Task: estimate the PET-OMAD-S (machine-learned potential) result for TaNbCu₃Ag₃ in P4mm.
Answer: C$_{44}$ 81.22 GPa, isotropic Poisson ratio (VRH) 0.372, longitudinal wave speed c$_{L}$ in a polycrystal 4.387 km/s, S-wave velocity of the polycrystalline material 1.978 km/s and Debye temperature from elastic wave velocities 270.1 K

Task: estimate the HSE06+BSE result for SrZrSi2O7 in C2 (+1% biaxial strain in the (001) plane).
Answer: ground-state direct-exciton binding energy 1.371 eV, lowest dipole-allowed exciton energy 5.228 eV and refractive index at 589 nm including excitonic effects 1.894

Task: estimate the DFT-PBEsol result for ZrSc$_{7}$As$_{4}$ in I-42m (remark: without LO-TO splitting).
Answer: highest Γ-point phonon frequency 311 cm^-1

Task: estimate the DFT-PBEsol result for MgCu$_{4}$Zn$_{2}$Ga in P4/mmm.
Answer: V/N 13.0 A^3/atom